Computed values

Compound, Space group, Case, Theory, Remark, Result
orthorhombic SrBi2Ta2O9, "Cmc21, orthorhombic", strontium-site sodium (NaSr), r²SCAN with HSE06 band edges, this method missed its lab check, most positive thermodynamically stable charge state 1 e; lowest charge state that is stable -1 e
beta-Si3N4, -, "silicon-site hafnium neighboring silicon-site hafnium (HfSi–HfSi), q = -2", DFT-r2SCAN, -, Bader effective charge of an individual Si atom at a distance of 4.0 Å from the defect center 3.08 e; Bader effective charge of an individual Si atom at a distance of 4.1 Å from the defect center 3.08 e; Bader effective charge of an individual N atom at a distance of 4.2 Å from the defect center -2.31 e
amorphous indium-zinc oxide (1:2 In:Zn), -, "H atom (of a hydroxyl; nearest O at 0.970 and 2.08 Å; its O has In at 2.17 Å (which has 6 O), In at 2.18 Å (6 O), Zn at 2.19 Å (4 O)) at an O vacancy holding two H (charge +2; as one H on metal and a hydroxyl; the missing O was bonded to 1 In and 3 Zn; nearest metals Zn at 1.7 Å, In at 1.9 Å, Zn at 2.2 Å, Zn at 2.7 Å and In at 3.3 Å)", HSE06 on r²SCAN geometries, "such values missed their lab check, which had only other elements; a learned potential made the glass", C_Q(²H) 0.289 MHz; EFG asymmetry parameter η 0.04
wurtzite GaN, P63mc, "Mn on Ga's site, charge +1, spin 3/2, about Cs symmetry, nucleus: N with 1 Mn at 1.88 Å and 3 Ga at 2.00 to 2.01 Å, 1.88 Å from the atom with the most spin", DFT-HSE06, -, site-projected net spin of p character (PAW sphere) -0.088 electrons
B on Si's site with added H near the interface of pseudomorphic Si0.75Ge0.25 on Si(001), -, 0.7 Å into the Si from interface 1, DFT-HSE06, one site in one model; the passivant doesn't stay bonded at the defect; not checked against measurements, "hydrogen binding energy (positive when bound, relative to the free atom) for a charge-conserving reaction at q = -1 0.34 eV"
interstitial H near the interface of amorphous Al2O3 on ZnO(11-20), -, "amorphous Al2O3 layer, 4.2 Å away from interface 2, bonded to 1 oxygen when the charge is +1 and to 1 aluminum when it is -1", DFT-r2SCAN, one site in one model; shallow levels aren't counted; includes a wider rearrangement of the stack, stable charge state q for E_F anywhere in the ZnO band gap 1 e
SnS-type Janus monolayer Si2STe having Si–S atoms on the top face and Si–Te atoms on the bottom face, -, "diagonally polarized form, fully relaxed", DFT (LDA), "not checked against measurements; the gap closes away from the polar form, so it's sensitive to the k-mesh; the gap closes, so it's sensitive to the k-mesh", energy relative to the polar phase 38.39 meV per 4-atom cell
aqueous [CuI2(H2O)2]⁻, -, "tetrahedral, singlet", ωB97M-V/SMD//B3LYP-D4 with 12 explicit outer waters, -, sum of IAO charges on the outer-shell water molecules -0.08 e
O3 adsorbed on bare Au(111), -, "coverage 0.86 per nm², intact", vdW-DF2, the real surface's reconstruction is left out, shortest bond from adsorbate O to surface Au 2.28 Å
gas-phase conversion of Nb(CH3O)5 to Nb(CH3O)4(SiH3) via silylation by Si2H6 with release of SiH3OCH3, -, -, ωB97X-D3(BJ), -, S(products) − S(reactants) at 298 K and 1 bar 16.2 J/(mol K)
first transition state in the aqueous cleavage of the Si-N bond of SiCl(OH)2-NHSiH3 (a cluster model of nitride with leftover Cl) by HF with HCl, -, "3 further explicit waters, etchant at 1 mol/L, its parts already together, associative path; at this point: Si-F forms", ωB97M-V/SMD//B3LYP-D4, -, Wiberg bond index of the Si–N bond to the leaving group 0.57; intrinsic atomic orbital partial charge on the central silicon atom 1.75 e; intrinsic atomic orbital (IAO) charge of the departing nitrogen -0.97 e; Si-F WBO (bond being formed) 0.16
Al-precovered Mo(321) (5.4 Al per nm²) with adsorbed MoCl4, -, slab area 1.11 × 10⁻¹⁴ cm² per cell, optB88-vdW//rev-vdW-DF2, the same calculation in rev-vdW-DF2 missed its lab check on clean surfaces; it may split as it lands, "surface binding energy of the adsorbate, E_b (negative if bound) -4.55 eV"
bare monoclinic HfO2(001), -, "F atom (bonded to B) of intact adsorbed BF3, coverage 0.95 per nm²", HSE06 ΔSCF on r²SCAN+rVV10 geometries, "its lab check passed, but had no case like this; the surface is metastable, as it has a lower form; partly dissociated, with a bond stretched by over 18%; at best metastable, as a reacted form is lower; a bond of the surface opens", "F 1s binding energy (referenced to the vacuum level of the adsorbate-free surface, calibrated to one measured line) 692.02 eV"
hydroxylated rutile-phase SnO2(110) bearing 4.7 terminal and 4.7 bridging OH groups per nm², -, "reaction O-H* + In(acac)3 → O-In(acac)2* + Hacac (first ligand exchange), slab model with a 1.29 nm² lateral cell", rev-vdW-DF2//r²SCAN+rVV10, not checked against measurements; sensitive to the slab's thickness, "pre-reaction adsorption energy, negative when bound -1.15 eV; reaction energy from separated reactants to separated products -0.44 eV; reaction energy for the lowest-energy site found, between separated reactants and separated products -0.61 eV; product-complex energy relative to the separated reactants (products adsorbed, not yet desorbed) -1.10 eV; product desorption energy 0.65 eV"
elementary step CH3CHCH2* + * → CH2CHCH2* + H* on Ir(100), -, -, harmonic transition-state theory on rev-vdW-DF2, this method missed its lab check on barriers, "log10 of the rate constant of the forward reaction in s⁻¹ at 200 °C 10.3; log10 of the rate constant of the forward reaction in s⁻¹ at 300 °C 10.6; log10 of the rate constant of the forward reaction in s⁻¹ at 400 °C 10.9; log10 k_b (s⁻¹ per site, unit coverages) at 300 °C 5.3; log10 of the reaction probability per incident gas molecule at 300 °C 0.0"
AlH(CH3)2 adsorbed on Al-terminated RuAl(100) precovered with 2.5 (EtCp) per nm², -, 1.61 nm² cell, RPBE//rev-vdW-DF2, "the search may have missed a lower arrangement of the layer; a rough estimate, and no saddle", "energy cost of forcing the molecule through the layer, with respect to the gas 0.90 eV"